First-principles data

LiB5S2 (No. 97) | DFT-PBE | mean atomic volume: 12 Å³ per atom
V(PO4)Cl (No. 15) | r2SCAN+U | formation enthalpy: -2.2 eV/atom
LiAcTiO4 (No. 82) | DFT-HSE06 | mean atomic volume: 14 Å³ per atom
LiLuTeSe (No. 160) | DFT-r2SCAN | mean atomic volume: 25 Å³ per atom
Sr2NiTeO6 (I4/m), transition: Néel | r2SCAN linear response | Curie-Weiss temperature from linear response: -161 K | magnon band width W_mag (linear-response method): 36 meV | linear-response magnon speed: 21.8 km s⁻¹ [observed: Sr2NiTeO6 (phase not stated): Curie-Weiss temperature -210 K (nanostructure, nanocrystalline sample, magnetic susceptibility)]
LuAcBe2Si2 (No. 194) | DFT-r2SCAN | rigidity modulus: 73.7 GPa | E-modulus: 172 GPa
LiNbVF6 (P42nm) | DFT-r2SCAN | mean atomic volume: 12 Å³ per atom
NaLi3CrO5 (No. 2) | DFT-r2SCAN | calculated band gap: 1.4 eV
ordered MnSe0.5S0.5 (No. 122) | r2SCAN+rVV10 | magnetic moment per atom: 0.0 μB/atom
WSb2O6 (No. 42) | r2SCAN+D4 | formation enthalpy: -1.9 eV/atom
GdFe2Co4Si2 (No. 123) | DFT-r2SCAN | calculated band gap: 0.0 eV
RbMo2Br4Cl3 (No. 13) | r2SCAN+rVV10 | calculated band gap: 2.1 eV
KCuMn2O6 (No. 12), element: Cu | PBEsol+U+V | mean linear-response U: 8.72 eV | metal–ligand Hubbard ⟨V⟩ (LR): 1.12 eV | fraction of d character at the top of the valence band in PBEsol+U+V: 8 %
cubic perovskite TlNiF3 | r2SCAN+U fit to orders | width of the magnon spectrum from mapping the energies of magnetic orders onto a spin model: 57 meV | Curie–Weiss temperature ΘCW from exchange parameters fitted to magnetic orderings: -241 K | spin-wave speed c from a spin model fitted to the energies of magnetic orderings: 20.6 km s⁻¹ | T_N^MF (total-energy mapping): 224 K
Pt2Te3 (R-3m) | DFT-PBE | mass per unit volume: 10.28 g/cc | E_hull (compound itself excluded from the hull): -3 meV atom⁻¹ | cohesive energy: 4.04 eV/atom | DOS at EF: 0.30 per eV per atom
LiCo(CN2)2 (No. 164), treated as non-magnetic | DFT-r2SCAN | formation enthalpy: -0.2 eV/atom
Hf2GeO6 (No. 2) | DFT-PBE | mass per unit volume: 8.54 g/cc | E_hull (compound itself excluded from the hull): 30 meV atom⁻¹ | cohesive energy: 6.74 eV/atom
Ba3HfRe2O9 (No. 123) | DFT-r2SCAN | EFM − E_min (minimum over collinear and non-collinear orders): 420 meV per magnetic atom
NdMnNi3B (P6/mmm) | DFT-r2SCAN | mean atomic volume: 13 Å³ per atom
AgFeCl6 (No. 10) | r2SCAN+U+rVV10 | formation enthalpy: -0.7 eV/atom
(H3O)Cl3 (R3m) | r2SCAN+rVV10 | mass per unit volume: 1.36 g/cc | E_hull (compound itself excluded from the hull): 47 meV atom⁻¹ | cohesive energy: 2.67 eV/atom
TiO2 (No. 189) | DFT-PBE | calculated minimum direct band gap: 0.95 eV [observed: TiO2 (anatase, I41/amd): smallest direct gap 3.5 eV]
SbOF (No. 21) | DFT-PBE | magnetic moment per atom: 0.0 μB/atom
Ag2HfF6 (No. 164) | DFT-PBE | mass per unit volume: 5.80 g/cc | E_hull (compound itself excluded from the hull): 13 meV atom⁻¹ | cohesive energy: 4.51 eV/atom